Calculated properties

## LuTiNbO$_6$ (space group Cm)
r²SCAN results
density: 6.00 g/cm³
energy above competing phases: 36 meV/atom

## La2AlSi3 (space group Imm2)
r²SCAN+rVV10 results
density: 4.85 g/cm³
energy above competing phases: 2 meV/atom
cohesive energy: 5.18 eV/atom
states at Fermi level: 0.33 per eV per atom

## Ba$_2$SrCl$_6$ (space group P$\bar{6}$2m)
r²SCAN+rVV10 results
density: 3.88 g/cm³
cohesive energy: 4.59 eV/atom

## NbTc$_2$Si (space group Fm$\bar{3}$m)
GGA-PBE results
density: 8.97 g/cm³
energy above competing phases: 48 meV/atom
cohesive energy: 6.77 eV/atom
states at Fermi level: 0.71 per eV per atom

## Ni$_2$Ir$_7$C (space group P$\bar{3}$m1)
r²SCAN results
density: 19.26 g/cm³
cohesive energy: 6.54 eV/atom
states at Fermi level: 0.877 per eV per atom

## CaSn(BO3)2 (space group R-3)
r²SCAN+rVV10 results
density: 4.21 g/cm³
energy above competing phases: -15 meV/atom
cohesive energy: 6.22 eV/atom
measured: density = 4.2 g/cm³ (nordenskiöldine)

## Cs$_{14}$Zr$_7$AsF$_{39}$ (space group P3)
PBE0 results
density: 4.17 g/cm³

## IrF$_3$ (space group R$\bar{3}$c)
r²SCAN results
density: 8.52 g/cm³
energy above competing phases: -54 meV/atom

## Na$_2$ZnP$_2$O$_7$ (space group P4$_2$/mnm)
r²SCAN results
density: 3.11 g/cm³
cohesive energy: 4.86 eV/atom

## MgAgGe (space group P4/nmm)
r²SCAN+rVV10 results
density: 6.07 g/cm³
cohesive energy: 3.10 eV/atom
states at Fermi level: 0.289 per eV per atom

## CaMgSn$_2$P$_4$ (space group I$\bar{4}$)
r²SCAN results
density: 3.28 g/cm³
energy above competing phases: 112 meV/atom
cohesive energy: 3.45 eV/atom

## AcNi (space group P63/mmc)
GGA-PBEsol results
density: 8.67 g/cm³
states at Fermi level: 1.08 per eV per atom

## Li7BaZn (space group P4/mmm)
r²SCAN results
density: 1.88 g/cm³
energy above competing phases: 41 meV/atom
cohesive energy: 1.62 eV/atom
states at Fermi level: 0.53 per eV per atom

## Li$_2$B$_4$O$_7$ (space group I4$_1$cd)
r²SCAN results
density: 2.41 g/cm³
energy above competing phases: 1 meV/atom
cohesive energy: 6.27 eV/atom
measured: density = 2.44 g/cm³ (single crystal)

## Sr2CdZn3 (space group P-6m2)
GGA-PBEsol results
density: 5.32 g/cm³
states at Fermi level: 0.72 per eV per atom

## Rb$_4$PdS (space group I4$_1$/amd)
r²SCAN+rVV10 results
density: 3.32 g/cm³
energy above competing phases: 80 meV/atom
cohesive energy: 2.34 eV/atom

## La$_4$N$_2$S$_3$ (space group Pnnm)
r²SCAN+rVV10 results
density: 5.38 g/cm³
energy above competing phases: -43 meV/atom
cohesive energy: 6.21 eV/atom

## TiTaCAs (space group P$\bar{3}$m1)
r²SCAN results
density: 9.54 g/cm³
cohesive energy: 6.66 eV/atom
states at Fermi level: 0.184 per eV per atom

## ZrGeTe (space group P4/nmm)
r²SCAN+D4 results
density: 6.98 g/cm³
energy above competing phases: -55 meV/atom
states at Fermi level: 0.19 per eV per atom
measured: density = 7.66 g/cm³ (tetragonal, X-ray density)

## Li$_2$ZnGeO$_4$ (space group Cmc2$_1$)
r²SCAN results
density: 4.18 g/cm³
cohesive energy: 4.52 eV/atom

## Bi2Ti2S5 (space group P-3m1)
r²SCAN+D4 results
density: 5.84 g/cm³
energy above competing phases: 111 meV/atom
states at Fermi level: 0.45 per eV per atom

## KZr$_2$Te$_6$ (space group Immm)
r²SCAN+rVV10 results
density: 5.84 g/cm³
energy above competing phases: -3 meV/atom
cohesive energy: 4.06 eV/atom
states at Fermi level: 0.14 per eV per atom

## Hf$_2$NiBeSi$_2$ (space group P$\bar{6}$m2)
r²SCAN results
density: 9.05 g/cm³
energy above competing phases: 103 meV/atom
cohesive energy: 5.78 eV/atom
states at Fermi level: 0.58 per eV per atom

## K$_2$MgPb (space group Cmcm)
r²SCAN+rVV10 results
density: 3.29 g/cm³
cohesive energy: 1.92 eV/atom

## La$_2$Y$_2$OsBr$_4$ (space group C2/c)
r²SCAN results
density: 5.67 g/cm³
energy above competing phases: 33 meV/atom
cohesive energy: 4.76 eV/atom

## AcOI (space group P4/nmm)
r²SCAN+D4 results
density: 7.37 g/cm³
energy above competing phases: -183 meV/atom

## Li$_3$SbO$_4$ (space group C2/m)
r²SCAN results
density: 4.62 g/cm³
cohesive energy: 4.34 eV/atom

## CaCl$_2$ (space group Pca2$_1$)
r²SCAN+rVV10 results
density: 2.48 g/cm³
cohesive energy: 4.42 eV/atom
measured: CaCl2 (Pnnm): density = 2.147 g/cm³, cohesive energy = 291.5 kcal/mol

## Li2BiSe2Br (space group P-3m1)
r²SCAN results
density: 5.46 g/cm³
energy above competing phases: 11 meV/atom
cohesive energy: 3.09 eV/atom

## BaRu2P2 (space group I4/mmm)
r²SCAN results
density: 6.69 g/cm³
energy above competing phases: -241 meV/atom
cohesive energy: 5.36 eV/atom
states at Fermi level: 0.33 per eV per atom

## CsCu$_4$S$_3$ (space group P4/mmm)
r²SCAN+rVV10 results
density: 5.44 g/cm³
energy above competing phases: 3 meV/atom
cohesive energy: 3.86 eV/atom
states at Fermi level: 0.49 per eV per atom

## Ni$_3$RuAl$_4$ (space group Im$\bar{3}$m)
r²SCAN results
density: 6.57 g/cm³
energy above competing phases: 19 meV/atom
cohesive energy: 5.04 eV/atom
states at Fermi level: 0.45 per eV per atom